First-principles data

Task: estimate the ωB97M-V//ωB97X-D3(BJ) result for the gas-phase electron-impact dissociative ionization ReO2Br + e⁻ → O⁺ + ReOBr + 2e⁻ (remark: not checked against measurements).
Answer: reaction threshold energy from thermochemistry at 0 K 20.40 eV

Task: estimate the r2SCAN with HSE06 band edges result for the phosphorus interstitial (P_i) in GeSi3 [P-4m2, no. 115] (chemically ordered alloy) (remark: a lower state may be missing; this method missed its lab check).
Answer: highest stable defect charge state 1 e and lowest value of q among the stable charge states -1 e

Q: What does rev-vdW-DF2 give for the CCHCHCHCHC* + O* → CCHCHCCHC* + OH* step on the (111) surface of Rh (remark: not checked against measurements)?
A: The reaction energy for separately adsorbed reactants and products is 0.44 eV.

Q: What does ωB97M(2)//PBE0-D3(BJ) give for the gas-phase reaction Mg(acnac)2 → Mg(acnac) + acnac (acnac: 4-methylamino-3-penten-2-onato) (remark: not checked against measurements)?
A: The bond dissociation enthalpy at 298 K is 485.8 kJ/mol.

Q: What does binary-encounter-Bethe (BEB) theory on Hartree-Fock orbitals with an ωB97M-V threshold give for gaseous Zr(OMe)4 (name: tetramethoxozirconium) (remark: not checked against measurements; Hartree-Fock's electronic state may differ from DFT's)?
A: The peak electron-impact total ionization cross section (TICS) is 21.6 Å² and the position of the maximum in the electron ionisation cross-section is 84 eV.

Task: estimate the HSE06 on r2SCAN+rVV10 geometries result for monoclinic ZrO2 of space group P21/c doped with Y (6.25% of cation sites) and Ce (3.12% of cation sites), compensated by vacancies on 1.56% of O sites (cell and ions relaxed to zero stress, single Zr29Y2CeO63 SQS cell) (remark: not checked against measurements).
Answer: highest occupied level relative to that of the polar Pca2_1 phase, aligned at the anions 0.01 eV and ΔE_C relative to the polar Pca21 phase (aligned at the anions) 0.05 eV

Task: estimate the rev-vdW-DF2//r2SCAN+rVV10 result for the reaction 1/2 Br2(g) → Br(surface) on Br-adsorbed Al(111) (θ = 10.9 Br/nm², initially adsorbate-free surface) (0.83 nm² slab cell) (remark: r2SCAN+rVV10 missed its lab check; a rebuilt layer, which a real surface needn't reach).
Answer: mean differential reaction energy over the range from zero to this coverage -1.79 eV and mean energy change of the reaction on going from 7.3 nm⁻² to this coverage -1.81 eV

Task: estimate the B2GP-PLYP-D3(BJ)//ωB97X-D3(BJ) result for the gas-phase dissociation GaMe(SMe) → Ga(SMe) + CH3 (remark: not checked against measurements).
Answer: D_0 1.16 eV